First-principles data

formula  case  functional  remark  jump length across the barrier [Å]  greatest start-to-end displacement of an atom of the glass matrix in the activated hop [Å]  activation energy for that single hop out of the shallower well (coarser computational settings) [eV]  saddle-point energy of that single hop relative to its lower-energy endpoint (lower-precision settings) [eV]
amorphous SiBCN with 8% H (modelled as Si28B24N54C8H10)  one CO molecule, at one cell's bottleneck, in a ring of 4 Si, 4 B, 2 C and 6 N atoms, centred 1.84 Å from the nearest atom of the undisturbed glass, closest contact O to H 1.88 Å  r2SCAN+rVV10  the glass is a bond-switching model; for the intact gas, which may also react with the glass  9.9  1.5  1.27  1.28